Simulation summary

## HfSi (010) surface in Cmcm, top layer Si, then Hf
r²SCAN results
outward displacement of the outermost Si atoms relative to the slab centre: -0.01 angstrom

## Cs₂Ge₂Se₅ (100) surface in C2/c, top layer Se, then Se and Cs, from the bulk band edges
r2SCAN+rVV10 results
electron affinity (EA): 3.12 eV

## YCuSe₂ (001) surface in C2/m, top layer Se, then Y, from the bulk band edges
r²SCAN results
VBM depth below vacuum: 4.63 eV

## C-type Y₂O₃, Hᵢ–V_O center
PBE0 results
binding energy Eb for (V_O-Hᵢ)³⁺ formed from V_O²⁺ + Hᵢ⁺ (positive = bound): -0.49 eV
binding energy Eb for (V_O-Hᵢ)⁻ formed from V_O⁰ + Hᵢ⁻ (positive = bound): 0.07 eV
binding energy Eb for (V_O-Hᵢ)²⁻ formed from V_O⁻ + Hᵢ⁻ (positive = bound): -0.12 eV

## Sr₃InP₃ (100) surface in Pnma, top layer P, then Sr, from the bulk band edges
HSE results
VBM depth below vacuum: 3.40 eV

## Pt₇Cu in Fm3̄m, V_Pt⁰, Wyckoff position 4a at (0, 0, 0), Pt-rich limit
r²SCAN results
energy of formation: 0.93 eV

## Sm(IO₃)₃ in P2₁/c, Oᵢ
r2SCAN with HSE06 band edges results
remark: further charges may be stable
number of unpaired spins in charge state +2: 2
number of unpaired spins in charge state 0: 0.00
number of unpaired spins in charge state -2: 0.00

## zinc-blende GaP, diffusion of interstitial Sn, q = +2
r²SCAN results
migration energy barrier for 3D percolation: 1.29 eV